Computed values

According to r2SCAN+rVV10, the band of the scissor of CH2 bonded to two C (mixed with the antisymmetric deformation of CH3 bonded to C; one mode per cell) at the reacting site after the step O-H* + Si(nPr)Cl3 → O-Si(nPr)Cl2* + HCl on (101) surface of α-cristobalite SiO₂ with 4.9 Q³ silanols/nm² (1.6 nm² cell) (remark: such values missed their lab check in r2SCAN+rVV10; the product may have lower forms) has a harmonic vibrational frequency of 1478 cm^-1. According to RPBE at r2SCAN's lattice, interstitial H next to interstitial O in diamond cubic Si (space group Fd-3m) (charge +1, Cs symmetry, local vibrational mode: the highest of 4, an asymmetric Si-H-Si stretch) (remark: rough, as the stretch pulls hard on its neighbours) has a harmonic wavenumber for a supercell of 64 lattice sites with single-k-point sampling of 1833 cm^-1.